Relaxed structures from a DFT study of the reaction Ge-H* + ZrCp(NMe2)3 → Ge-NMe2* + ZrH(C5H5)(NMe2)2 (ligand's swap with surface hydrogen) on Ge(100)-(2×1), with one H on each dimer atom

They can include metastable forms and reference structures, such as a clean host or a free molecule. Learned potentials proposed many of the starting structures, and made any amorphous part.

A slab (C2Ge56H29N), relaxed in r2SCAN+rVV10 with the first 32 atoms held:
88
Lattice="11.3135 0 0 0 11.3135 0 0 0 25" pbc="T T F"
H 3.677 0.849 6.007
H 9.331 0.846 6
H 4.808 1.98 6.007
H 10.467 1.982 6
H 0.846 3.674 6
H 6.505 3.677 6.007
H 1.982 4.811 6
H 7.637 4.808 6.007
H 3.674 6.503 6
H 9.334 6.505 6.007
H 4.811 7.639 6
H 10.465 7.637 6.007
H 0.849 9.334 6.007
H 6.503 9.331 6
H 1.98 10.465 6.007
H 7.639 10.467 6
Ge 2.828 0 6.937
Ge 8.485 0 6.937
Ge 0 2.828 6.937
Ge 5.657 2.828 6.937
Ge 2.828 5.657 6.937
Ge 8.485 5.657 6.937
Ge 0 8.485 6.937
Ge 5.657 8.485 6.937
Ge 1.414 1.414 8.352
Ge 7.071 1.414 8.352
Ge 4.243 4.243 8.352
Ge 9.899 4.243 8.352
Ge 1.414 7.071 8.352
Ge 7.071 7.071 8.352
Ge 4.243 9.899 8.352
Ge 9.899 9.899 8.352
Ge 11.291 0.02 9.758
Ge 8.507 2.805 9.754
Ge 2.807 2.85 9.759
Ge 0.023 5.636 9.758
Ge 5.635 5.679 9.757
Ge 2.846 8.465 9.758
Ge 8.463 8.508 9.759
Ge 5.68 11.292 9.758
Ge 4.245 1.413 11.084
Ge 7.07 4.238 11.079
Ge 9.902 7.074 11.085
Ge 1.407 9.894 11.09
Ge 9.895 1.411 11.249
Ge 4.242 7.074 11.249
Ge 1.415 4.244 11.253
Ge 7.074 9.904 11.256
Ge 5.659 2.827 12.448
Ge 8.489 5.649 12.436
Ge 2.83 11.309 12.442
Ge 11.3 8.491 12.464
Ge 8.49 0 12.721
Ge 11.312 2.821 12.702
Ge 2.832 5.66 12.709
Ge 5.658 8.487 12.709
Ge 1.496 1.331 13.99
Ge 6.988 1.497 14.012
Ge 4.327 4.166 14
Ge 9.817 4.311 13.993
Ge 7.147 6.976 13.985
Ge 1.337 7.153 14.002
Ge 9.963 9.814 14.038
Ge 4.161 9.981 14.006
Ge 3.348 2.307 15.249
Ge 5.11 0.544 15.263
Ge 7.952 3.366 15.267
Ge 6.186 5.13 15.264
Ge 10.81 6.15 15.257
Ge 9.017 7.883 15.273
Ge 2.296 9.018 15.266
Ge 0.535 10.789 15.26
H 6.51 8.753 16.415
H 5.455 0.186 16.718
H 2.968 2.681 16.692
H 8.341 3.001 16.71
H 5.807 5.521 16.702
H 11.187 5.755 16.696
H 2.676 8.639 16.709
H 0.186 11.194 16.703
H 7.544 10.133 16.844
N 8.45 8.202 17.012
C 7.301 9.086 17.094
H 9.824 9.621 17.834
H 10.346 7.921 17.874
C 9.482 8.581 17.963
H 6.894 9.075 18.111
H 9.09 8.485 18.982

A slab (C2Ge56H29N), relaxed in r2SCAN+rVV10 with the first 32 atoms held:
88
Lattice="11.3135 0 0 0 11.3135 0 0 0 25" pbc="T T F"
H 3.677 0.849 6.007
H 9.331 0.846 6
H 4.808 1.98 6.007
H 10.467 1.982 6
H 0.846 3.674 6
H 6.505 3.677 6.007
H 1.982 4.811 6
H 7.637 4.808 6.007
H 3.674 6.503 6
H 9.334 6.505 6.007
H 4.811 7.639 6
H 10.465 7.637 6.007
H 0.849 9.334 6.007
H 6.503 9.331 6
H 1.98 10.465 6.007
H 7.639 10.467 6
Ge 2.828 0 6.937
Ge 8.485 0 6.937
Ge 0 2.828 6.937
Ge 5.657 2.828 6.937
Ge 2.828 5.657 6.937
Ge 8.485 5.657 6.937
Ge 0 8.485 6.937
Ge 5.657 8.485 6.937
Ge 1.414 1.414 8.352
Ge 7.071 1.414 8.352
Ge 4.243 4.243 8.352
Ge 9.899 4.243 8.352
Ge 1.414 7.071 8.352
Ge 7.071 7.071 8.352
Ge 4.243 9.899 8.352
Ge 9.899 9.899 8.352
Ge 11.291 0.022 9.759
Ge 8.506 2.81 9.758
Ge 2.806 2.852 9.758
Ge 0.021 5.635 9.759
Ge 5.635 5.679 9.76
Ge 2.849 8.464 9.756
Ge 8.463 8.506 9.759
Ge 5.681 11.289 9.756
Ge 4.245 1.412 11.077
Ge 7.074 4.248 11.089
Ge 9.9 7.071 11.087
Ge 1.414 9.897 11.084
Ge 9.898 1.417 11.251
Ge 1.413 4.245 11.255
Ge 4.236 7.069 11.252
Ge 7.072 9.898 11.255
Ge 2.832 -0.001 12.439
Ge 5.66 2.822 12.44
Ge 0.005 8.48 12.449
Ge 8.49 5.661 12.458
Ge 8.49 0 12.711
Ge 11.311 2.832 12.713
Ge 2.825 5.658 12.719
Ge 5.647 8.484 12.708
Ge 1.504 1.337 13.989
Ge 6.99 1.49 13.999
Ge 4.324 4.15 13.992
Ge 9.823 4.329 14.017
Ge 7.132 6.986 14.006
Ge 1.324 7.148 14.019
Ge 9.988 9.821 13.996
Ge 4.158 9.981 14.003
Ge 0.535 10.799 15.25
Ge 5.131 0.525 15.263
Ge 3.365 2.291 15.258
Ge 7.955 3.351 15.26
Ge 6.181 5.107 15.257
Ge 10.766 6.199 15.284
Ge 8.972 7.991 15.269
Ge 2.292 9.022 15.264
H 5.508 0.144 16.706
H 2.982 2.672 16.698
H 8.323 2.968 16.705
H 5.782 5.467 16.698
H 11.172 5.796 16.715
H 2.671 8.655 16.71
H 0.166 11.206 16.687
H 6.426 8.155 16.768
N 8.463 8.642 16.931
H 10.454 9.078 17.442
C 7.218 8.188 17.519
C 9.523 8.762 17.916
H 7.291 7.193 17.986
H 6.908 8.898 18.295
H 9.717 7.82 18.454
H 9.255 9.524 18.657

A slab (C2Ge56H29N), relaxed in r2SCAN+rVV10 with the first 32 atoms held:
88
Lattice="11.3135 0 0 0 11.3135 0 0 0 25" pbc="T T F"
H 3.677 0.849 6.007
H 9.331 0.846 6
H 4.808 1.98 6.007
H 10.467 1.982 6
H 0.846 3.674 6
H 6.505 3.677 6.007
H 1.982 4.811 6
H 7.637 4.808 6.007
H 3.674 6.503 6
H 9.334 6.505 6.007
H 4.811 7.639 6
H 10.465 7.637 6.007
H 0.849 9.334 6.007
H 6.503 9.331 6
H 1.98 10.465 6.007
H 7.639 10.467 6
Ge 2.828 0 6.937
Ge 8.485 0 6.937
Ge 0 2.828 6.937
Ge 5.657 2.828 6.937
Ge 2.828 5.657 6.937
Ge 8.485 5.657 6.937
Ge 0 8.485 6.937
Ge 5.657 8.485 6.937
Ge 1.414 1.414 8.352
Ge 7.071 1.414 8.352
Ge 4.243 4.243 8.352
Ge 9.899 4.243 8.352
Ge 1.414 7.071 8.352
Ge 7.071 7.071 8.352
Ge 4.243 9.899 8.352
Ge 9.899 9.899 8.352
Ge 11.29 0.023 9.761
Ge 8.506 2.811 9.758
Ge 2.806 2.851 9.756
Ge 0.019 5.638 9.758
Ge 5.634 5.679 9.761
Ge 2.846 8.465 9.758
Ge 8.465 8.505 9.759
Ge 5.687 11.283 9.753
Ge 4.249 1.407 11.066
Ge 7.076 4.25 11.091
Ge 9.898 7.072 11.092
Ge 1.407 9.894 11.09
Ge 1.411 4.246 11.25
Ge 9.897 1.42 11.253
Ge 4.237 7.073 11.253
Ge 7.076 9.894 11.257
Ge 5.661 2.815 12.429
Ge 2.841 11.309 12.43
Ge 8.488 5.664 12.465
Ge 11.307 8.482 12.465
Ge 8.492 -0.001 12.714
Ge 11.31 2.838 12.712
Ge 2.819 5.66 12.712
Ge 5.657 8.478 12.713
Ge 1.513 1.34 13.969
Ge 6.989 1.489 13.997
Ge 4.317 4.144 13.969
Ge 9.823 4.334 14.024
Ge 7.142 6.988 14.025
Ge 1.322 7.147 14.024
Ge 9.983 9.828 14.023
Ge 4.167 9.98 13.996
Ge 3.36 2.298 15.246
Ge 6.167 5.093 15.236
Ge 0.565 10.802 15.236
Ge 5.123 0.532 15.259
Ge 7.952 3.35 15.257
Ge 10.77 6.199 15.306
Ge 8.988 7.984 15.322
Ge 2.307 9.017 15.256
H 5.495 0.16 16.705
H 2.974 2.683 16.685
H 8.31 2.973 16.705
H 5.736 5.407 16.678
H 11.162 5.808 16.741
H 2.685 8.659 16.705
H 0.252 11.231 16.679
H 8.209 10.631 16.832
H 6.337 8.705 16.851
N 8.469 8.507 17.039
H 6.939 7.09 17.28
H 9.844 10.079 17.253
C 7.112 8.156 17.417
C 8.785 9.878 17.4
H 6.965 8.383 18.478
H 8.564 10.028 18.462

A slab (C2Ge56H29N), relaxed in r2SCAN+rVV10 with the first 32 atoms held:
88
Lattice="11.3135 0 0 0 11.3135 0 0 0 25" pbc="T T F"
H 3.677 0.848 6.007
H 9.331 0.846 6
H 4.808 1.98 6.007
H 10.467 1.982 6
H 0.846 3.674 6
H 6.505 3.677 6.007
H 1.982 4.811 6
H 7.637 4.808 6.007
H 3.674 6.503 6
H 9.334 6.505 6.007
H 4.811 7.639 6
H 10.465 7.637 6.007
H 0.848 9.334 6.007
H 6.503 9.331 6
H 1.98 10.465 6.007
H 7.639 10.467 6
Ge 2.828 0 6.937
Ge 8.485 0 6.937
Ge 0 2.828 6.937
Ge 5.657 2.828 6.937
Ge 2.828 5.657 6.937
Ge 8.485 5.657 6.937
Ge 0 8.485 6.937
Ge 5.657 8.485 6.937
Ge 1.414 1.414 8.352
Ge 7.071 1.414 8.352
Ge 4.243 4.243 8.352
Ge 9.899 4.243 8.352
Ge 1.414 7.071 8.352
Ge 7.071 7.071 8.352
Ge 4.243 9.899 8.352
Ge 9.899 9.899 8.352
Ge 11.291 0.022 9.758
Ge 8.506 2.81 9.758
Ge 2.806 2.85 9.758
Ge 0.02 5.635 9.759
Ge 5.637 5.679 9.758
Ge 2.851 8.463 9.755
Ge 8.462 8.507 9.76
Ge 5.679 11.29 9.758
Ge 4.243 1.412 11.082
Ge 7.076 4.249 11.089
Ge 9.897 7.069 11.086
Ge 1.417 9.9 11.08
Ge 4.245 7.075 11.249
Ge 9.896 1.414 11.25
Ge 1.413 4.242 11.253
Ge 7.068 9.896 11.256
Ge 2.829 -0.001 12.446
Ge 5.66 2.826 12.44
Ge 0.006 8.482 12.44
Ge 8.479 5.669 12.462
Ge 11.31 2.824 12.709
Ge 2.835 5.658 12.703
Ge 5.657 8.481 12.719
Ge 8.484 11.312 12.712
Ge 1.491 1.329 13.999
Ge 6.988 1.497 14.005
Ge 4.325 4.16 13.988
Ge 9.818 4.32 14.002
Ge 7.156 7.008 14.034
Ge 1.346 7.154 13.995
Ge 9.994 9.824 13.992
Ge 4.161 9.983 14.008
Ge 3.349 2.308 15.247
Ge 5.112 0.547 15.26
Ge 7.951 3.362 15.264
Ge 6.179 5.123 15.256
Ge 10.821 6.16 15.259
Ge 9.082 7.951 15.276
Ge 2.297 9.018 15.266
Ge 0.532 10.784 15.267
H 8.126 10.423 16.411
H 5.471 0.198 16.715
H 2.975 2.689 16.691
H 8.329 2.983 16.708
H 5.773 5.47 16.699
H 11.217 5.781 16.698
H 2.673 8.634 16.707
H 0.147 11.166 16.705
H 6.782 9.344 16.846
N 8.744 8.507 17.015
C 7.821 9.625 17.094
H 7.363 7.088 17.825
H 9.076 6.615 17.869
C 8.391 7.46 17.961
H 7.819 10.035 18.109
H 8.472 7.848 18.982

A molecule (C9H18N2Zr), relaxed in r2SCAN+rVV10:
30
C9H18N2Zr
H 1.103 2.035 -0.802
Zr 0.096 0.555 -0.202
C -1.948 1.515 -1.329
C -1.69 2.388 -0.243
C -1.913 1.671 0.951
C -2.285 0.35 0.607
C -2.322 0.258 -0.808
H -1.856 1.77 -2.375
H -1.369 3.415 -0.321
H -1.778 2.052 1.952
H -2.513 -0.448 1.297
H -2.576 -0.621 -1.381
C 1.277 -2.247 -1.093
N 0.692 -0.972 -1.444
C 0.373 -0.907 -2.855
H 0.606 -3.082 -1.341
H 2.22 -2.419 -1.632
H 1.486 -2.295 -0.023
H 1.273 -1.021 -3.474
H -0.335 -1.697 -3.153
H -0.07 0.059 -3.112
C 2.176 0.009 1.512
N 0.735 0.113 1.67
C 0.307 -0.071 3.031
H 2.553 -0.984 1.794
H 2.712 0.764 2.1
H 2.469 0.176 0.46
H 0.754 0.678 3.7
H -0.777 0.013 3.103
H 0.598 -1.06 3.413

A slab (C11Ge56H47N3Zr), relaxed in r2SCAN+rVV10 with the first 32 atoms held:
118
Lattice="11.3135 0 0 0 11.3135 0 0 0 30" pbc="T T F"
H 3.677 0.849 6.007
H 9.331 0.846 6
H 4.808 1.98 6.007
H 10.467 1.982 6
H 0.846 3.674 6
H 6.505 3.677 6.007
H 1.982 4.811 6
H 7.637 4.808 6.007
H 3.674 6.503 6
H 9.334 6.505 6.007
H 4.811 7.639 6
H 10.465 7.637 6.007
H 0.849 9.334 6.007
H 6.503 9.331 6
H 1.98 10.465 6.007
H 7.639 10.467 6
Ge 2.828 0 6.937
Ge 8.485 0 6.937
Ge 0 2.828 6.937
Ge 5.657 2.828 6.937
Ge 2.828 5.657 6.937
Ge 8.485 5.657 6.937
Ge 0 8.485 6.937
Ge 5.657 8.485 6.937
Ge 1.414 1.414 8.352
Ge 7.071 1.414 8.352
Ge 4.243 4.243 8.352
Ge 9.899 4.243 8.352
Ge 1.414 7.071 8.352
Ge 7.071 7.071 8.352
Ge 4.243 9.899 8.352
Ge 9.899 9.899 8.352
Ge 11.288 0.021 9.755
Ge 2.809 2.849 9.758
Ge 8.506 2.805 9.759
Ge 0.021 5.635 9.758
Ge 5.635 5.677 9.756
Ge 2.852 8.463 9.757
Ge 8.463 8.511 9.758
Ge 5.68 11.291 9.759
Ge 4.245 1.413 11.087
Ge 7.068 4.242 11.084
Ge 9.9 7.077 11.081
Ge 1.411 9.9 11.078
Ge 1.413 4.239 11.249
Ge 9.891 1.404 11.254
Ge 4.251 7.074 11.251
Ge 7.076 9.905 11.259
Ge 2.821 0 12.44
Ge 8.478 5.668 12.437
Ge 0.001 8.49 12.445
Ge 5.664 2.821 12.454
Ge 11.308 2.818 12.699
Ge 2.833 5.658 12.697
Ge 5.665 8.491 12.716
Ge 8.485 11.31 12.739
Ge 1.482 1.325 13.999
Ge 6.988 1.5 14.038
Ge 4.321 4.165 13.987
Ge 9.813 4.321 13.968
Ge 7.163 7 14.015
Ge 1.346 7.153 13.985
Ge 9.989 9.805 14.024
Ge 4.155 9.982 13.994
Ge 3.335 2.316 15.244
Ge 6.176 5.136 15.25
Ge 10.811 6.154 15.225
Ge 5.085 0.545 15.256
Ge 7.956 3.393 15.26
Ge 9.051 7.924 15.282
Ge 2.311 9.003 15.264
Ge 0.547 10.766 15.273
H 9.082 0.429 16.533
H 11.223 5.73 16.644
H 5.382 0.165 16.713
H 2.963 2.69 16.69
H 8.36 3.088 16.711
H 5.78 5.497 16.692
H 8.715 8.266 16.748
H 2.699 8.623 16.703
H 0.188 11.137 16.721
H 7.761 10.591 16.774
C 8.29 0.113 17.235
H 6.207 9.023 17.189
H 7.587 0.958 17.31
H 11.209 8.022 17.749
H 10.447 1.113 18.346
H 9.682 6.026 18.348
C 6.211 8.84 18.254
H 6.936 6.744 18.38
N 8.838 11.067 18.518
C 11.041 8.358 18.786
H 11.114 9.449 18.789
C 6.585 7.632 18.882
C 9.63 0.854 19.037
H 5.505 10.777 19.099
H 9.024 1.767 19.164
N 9.754 7.921 19.297
C 5.836 9.761 19.261
C 9.677 6.479 19.352
H 0.555 7.96 19.392
Zr 8.348 9.388 19.652
H 10.537 6.058 19.893
H 8.772 6.153 19.864
H 10.07 0.598 20.002
C 6.437 7.8 20.278
C 5.974 9.116 20.513
H 6.652 7.062 21.037
H 7.598 0.292 21.364
H 5.766 9.552 21.479
N 8.956 10.005 21.517
H 10.361 8.538 22.002
C 8.269 11.14 22.095
H 8.978 0.604 22.418
C 9.851 9.383 22.465
H 10.613 10.094 22.82
H 7.667 10.861 22.974
H 9.317 9.018 23.356

A slab (C11Ge56H47N3Zr), relaxed in r2SCAN+rVV10 with the first 32 atoms held:
118
Lattice="11.3135 0 0 0 11.3135 0 0 0 30" pbc="T T F"
H 3.677 0.849 6.007
H 9.331 0.846 6
H 4.808 1.98 6.007
H 10.467 1.982 6
H 0.846 3.674 6
H 6.505 3.677 6.007
H 1.982 4.811 6
H 7.637 4.808 6.007
H 3.674 6.503 6
H 9.334 6.505 6.007
H 4.811 7.639 6
H 10.465 7.637 6.007
H 0.849 9.334 6.007
H 6.503 9.331 6
H 1.98 10.465 6.007
H 7.639 10.467 6
Ge 2.828 0 6.937
Ge 8.485 0 6.937
Ge 0 2.828 6.937
Ge 5.657 2.828 6.937
Ge 2.828 5.657 6.937
Ge 8.485 5.657 6.937
Ge 0 8.485 6.937
Ge 5.657 8.485 6.937
Ge 1.414 1.414 8.352
Ge 7.071 1.414 8.352
Ge 4.243 4.243 8.352
Ge 9.899 4.243 8.352
Ge 1.414 7.071 8.352
Ge 7.071 7.071 8.352
Ge 4.243 9.899 8.352
Ge 9.899 9.899 8.352
Ge 11.293 0.021 9.758
Ge 2.807 2.849 9.759
Ge 8.508 2.803 9.755
Ge 0.023 5.636 9.757
Ge 5.634 5.681 9.757
Ge 2.849 8.465 9.758
Ge 8.461 8.508 9.759
Ge 5.679 11.292 9.758
Ge 4.242 1.411 11.086
Ge 7.07 4.241 11.074
Ge 9.901 7.073 11.082
Ge 1.415 9.901 11.088
Ge 9.898 1.409 11.252
Ge 1.415 4.244 11.252
Ge 4.243 7.076 11.253
Ge 7.067 9.899 11.256
Ge 5.655 2.833 12.44
Ge 8.487 5.65 12.432
Ge 11.307 8.493 12.449
Ge 2.835 11.307 12.455
Ge 0.001 2.826 12.705
Ge 2.829 5.663 12.71
Ge 5.653 8.488 12.72
Ge 8.483 11.31 12.716
Ge 1.495 1.333 13.996
Ge 6.988 1.502 13.994
Ge 4.326 4.167 13.998
Ge 9.819 4.319 13.991
Ge 7.16 6.984 13.984
Ge 1.331 7.16 13.997
Ge 9.97 9.812 14.019
Ge 4.161 9.981 14.032
Ge 6.2 5.126 15.247
Ge 10.783 6.184 15.242
Ge 5.125 0.554 15.263
Ge 3.352 2.309 15.254
Ge 7.959 3.358 15.256
Ge 9.006 7.935 15.264
Ge 2.279 9.019 15.275
Ge 0.523 10.794 15.264
H 5.458 8.183 16.584
H 5.514 0.234 16.715
H 2.977 2.686 16.698
H 8.334 2.983 16.702
H 5.843 5.516 16.688
H 11.182 5.79 16.677
H 8.601 8.227 16.719
H 2.623 8.632 16.724
H 0.16 11.194 16.705
H 6.614 9.28 17.358
C 5.702 8.703 17.529
H 10.715 8.821 17.586
H 4.884 9.415 17.717
H 8.864 10.449 17.801
H 4.325 6.482 17.944
H 9.43 5.42 18.288
H 6.87 4.703 18.628
N 5.86 7.777 18.625
C 10.519 8.496 18.622
H 10.784 7.441 18.688
C 4.637 7.036 18.844
C 8.802 10.123 18.852
N 9.145 8.717 18.993
H 3.805 7.709 19.105
C 8.877 5.463 19.216
H 7.783 10.319 19.204
H 11.208 9.071 19.261
C 7.53 5.079 19.395
H 9.478 10.764 19.437
H 4.748 6.318 19.659
Zr 7.572 7.621 19.784
C 9.375 5.911 20.466
C 7.189 5.309 20.748
H 10.372 6.279 20.659
H 4.961 8.845 21.097
H 6.228 5.124 21.205
C 8.333 5.817 21.411
N 7.032 8.787 21.403
C 5.699 9.113 21.855
H 9.036 8.925 22.018
H 5.598 10.191 22.056
C 8.03 9.161 22.38
H 8.39 6.095 22.453
H 8.002 10.241 22.589
H 5.437 8.589 22.788
H 7.889 8.642 23.343

A slab (C11Ge56H47N3Zr), relaxed in r2SCAN+rVV10 with the first 32 atoms held:
118
Lattice="11.3135 0 0 0 11.3135 0 0 0 30" pbc="T T F"
H 3.677 0.849 6.007
H 9.331 0.846 6
H 4.808 1.98 6.007
H 10.467 1.982 6
H 0.846 3.674 6
H 6.505 3.677 6.007
H 1.982 4.811 6
H 7.637 4.808 6.007
H 3.674 6.503 6
H 9.334 6.505 6.007
H 4.811 7.639 6
H 10.465 7.637 6.007
H 0.849 9.334 6.007
H 6.503 9.331 6
H 1.98 10.465 6.007
H 7.639 10.467 6
Ge 2.828 0 6.937
Ge 8.485 0 6.937
Ge 0 2.828 6.937
Ge 5.657 2.828 6.937
Ge 2.828 5.657 6.937
Ge 8.485 5.657 6.937
Ge 0 8.485 6.937
Ge 5.657 8.485 6.937
Ge 1.414 1.414 8.352
Ge 7.071 1.414 8.352
Ge 4.243 4.243 8.352
Ge 9.899 4.243 8.352
Ge 1.414 7.071 8.352
Ge 7.071 7.071 8.352
Ge 4.243 9.899 8.352
Ge 9.899 9.899 8.352
Ge 11.293 0.022 9.757
Ge 2.806 2.85 9.758
Ge 8.508 2.806 9.757
Ge 0.023 5.635 9.758
Ge 5.635 5.681 9.757
Ge 2.85 8.464 9.758
Ge 8.462 8.505 9.758
Ge 5.678 11.291 9.758
Ge 4.24 1.412 11.084
Ge 7.072 4.244 11.079
Ge 9.901 7.071 11.083
Ge 1.414 9.9 11.085
Ge 9.9 1.414 11.252
Ge 1.416 4.244 11.254
Ge 4.243 7.072 11.254
Ge 7.068 9.896 11.253
Ge 5.653 2.835 12.436
Ge 8.491 5.651 12.442
Ge 11.309 8.49 12.445
Ge 2.831 11.308 12.452
Ge 0.001 2.829 12.712
Ge 2.828 5.662 12.714
Ge 5.655 8.483 12.72
Ge 8.485 11.309 12.706
Ge 1.495 1.331 14.001
Ge 6.988 1.497 13.979
Ge 4.327 4.166 14.003
Ge 9.822 4.323 14.006
Ge 7.162 6.983 13.996
Ge 1.33 7.16 13.998
Ge 9.974 9.816 14.006
Ge 4.154 9.973 14.021
Ge 5.128 0.543 15.243
Ge 3.359 2.301 15.256
Ge 7.959 3.341 15.252
Ge 6.204 5.116 15.254
Ge 10.788 6.191 15.26
Ge 9.015 7.949 15.264
Ge 2.281 9.017 15.278
Ge 0.523 10.786 15.261
H 5.531 0.205 16.687
H 2.99 2.672 16.704
H 8.325 2.937 16.691
H 5.859 5.5 16.701
H 11.191 5.815 16.697
H 8.612 8.306 16.702
H 2.628 8.637 16.724
H 0.146 11.171 16.703
H 5.645 8.604 16.981
H 8.521 5.436 17.478
H 7.477 10.414 17.781
H 9.234 10.327 17.921
C 5.187 8.566 17.961
H 4.518 6.443 18.112
H 9.311 6.764 18.345
C 8.75 5.839 18.482
C 8.297 10.364 18.497
C 4.6 7.422 18.559
H 6.554 4.296 18.679
H 5.439 10.644 18.73
C 5.08 9.638 18.878
H 9.41 5.103 18.969
H 8.314 11.306 19.07
N 7.561 6.075 19.26
N 8.172 9.212 19.359
H 10.26 8.916 19.549
C 6.877 4.84 19.581
C 4.148 7.789 19.848
Zr 6.697 7.853 19.864
C 4.444 9.16 20.04
H 7.525 4.16 20.156
H 5.988 5.034 20.191
C 9.366 9.064 20.176
H 3.667 7.136 20.562
H 9.291 8.197 20.84
H 9.546 9.947 20.807
H 4.226 9.745 20.92
H 8.386 6.336 21.755
N 6.642 7.515 21.924
C 7.718 6.736 22.519
H 4.868 8.456 22.558
C 5.715 7.907 22.963
H 7.319 5.883 23.089
H 8.318 7.337 23.22
H 5.323 7.028 23.5
H 6.198 8.546 23.718

A slab (C11Ge56H47N3Zr), relaxed in r2SCAN+rVV10 with the first 32 atoms held:
118
Lattice="11.3135 0 0 0 11.3135 0 0 0 30" pbc="T T F"
H 3.677 0.848 6.007
H 9.331 0.846 6
H 4.808 1.98 6.007
H 10.467 1.982 6
H 0.846 3.674 6
H 6.505 3.677 6.007
H 1.982 4.811 6
H 7.637 4.808 6.007
H 3.674 6.503 6
H 9.334 6.505 6.007
H 4.811 7.639 6
H 10.465 7.637 6.007
H 0.848 9.334 6.007
H 6.503 9.331 6
H 1.98 10.465 6.007
H 7.639 10.467 6
Ge 2.828 0 6.937
Ge 8.485 0 6.937
Ge 0 2.828 6.937
Ge 5.657 2.828 6.937
Ge 2.828 5.657 6.937
Ge 8.485 5.657 6.937
Ge 0 8.485 6.937
Ge 5.657 8.485 6.937
Ge 1.414 1.414 8.352
Ge 7.071 1.414 8.352
Ge 4.243 4.243 8.352
Ge 9.899 4.243 8.352
Ge 1.414 7.071 8.352
Ge 7.071 7.071 8.352
Ge 4.243 9.899 8.352
Ge 9.899 9.899 8.352
Ge 11.29 0.021 9.759
Ge 8.507 2.804 9.757
Ge 2.807 2.85 9.757
Ge 0.02 5.637 9.758
Ge 5.634 5.68 9.757
Ge 2.85 8.464 9.758
Ge 8.463 8.51 9.759
Ge 5.681 11.29 9.758
Ge 4.244 1.412 11.08
Ge 7.07 4.241 11.079
Ge 9.9 7.076 11.086
Ge 1.413 9.898 11.085
Ge 9.895 1.409 11.255
Ge 1.412 4.243 11.25
Ge 4.244 7.075 11.253
Ge 7.074 9.903 11.258
Ge 2.83 -0.001 12.443
Ge 5.66 2.824 12.441
Ge 8.479 5.66 12.436
Ge 0.001 8.487 12.454
Ge 11.309 2.825 12.705
Ge 2.826 5.661 12.704
Ge 5.662 8.489 12.715
Ge 8.487 11.312 12.73
Ge 1.49 1.329 13.994
Ge 6.987 1.502 14.016
Ge 4.32 4.163 13.982
Ge 9.814 4.327 13.984
Ge 7.159 6.995 14.003
Ge 1.336 7.151 14.005
Ge 9.983 9.809 14.023
Ge 4.163 9.983 14.003
Ge 3.344 2.313 15.245
Ge 6.174 5.13 15.243
Ge 5.104 0.549 15.257
Ge 7.95 3.383 15.252
Ge 10.786 6.174 15.253
Ge 9.024 7.938 15.277
Ge 2.309 9.011 15.265
Ge 0.546 10.777 15.266
H 5.445 0.195 16.715
H 2.971 2.692 16.69
H 8.337 3.056 16.702
H 5.776 5.481 16.687
H 11.169 5.757 16.684
H 8.656 8.298 16.726
H 2.697 8.638 16.708
H 0.2 11.163 16.712
H 7.867 0.37 16.792
H 6.262 7.987 16.966
H 9.097 10.537 17.346
H 9.386 0.963 17.491
C 8.617 0.179 17.576
H 6.109 9.615 17.654
H 0.17 8.319 17.797
C 6.175 8.556 17.906
H 7.686 6.304 18.253
H 10.133 7.376 18.437
H 5.224 8.254 18.373
H 6.633 1.693 18.457
C 10.93 8.066 18.72
N 7.302 8.317 18.778
N 8.01 0.159 18.898
H 0.777 10.43 18.909
C 7.427 6.921 19.129
C 7.406 1.434 19.198
H 8.148 2.249 19.176
H 0.322 7.522 19.371
N 10.398 9.246 19.355
H 6.494 6.514 19.551
Zr 8.426 9.685 19.835
C 0.142 10.145 19.763
H 8.221 6.77 19.871
H 6.937 1.426 20.18
H 11.046 11.07 20.182
H 0.803 9.695 20.522
H 6.031 11.04 21.527
H 6.212 8.379 21.745
C 6.925 10.487 21.771
C 7.017 9.084 21.889
H 8.466 0.77 21.996
C 8.209 11.035 22.022
C 8.36 8.762 22.195
H 8.762 7.77 22.343
C 9.093 9.971 22.292
H 10.146 10.058 22.51
